Calculated properties

With DD-PBE0 on HSE06 geometries, we obtain for As on Ga's site next to interstitial H in zinc-blende GaAs in F-43m (charge 0, spin 1/2, about C3v symmetry, nucleus: As with 3 Ga at 2.43 Å, 4.06 Å from the atom with the most spin) (remark: this charge is never the stable one; the isotropic part lacks core polarization) a ⁷⁵As isotropic hfcc of 96.3 MHz and a ⁷⁵As anisotropic hyperfine constant b (A∥ = a + 2b) of 20.9 MHz.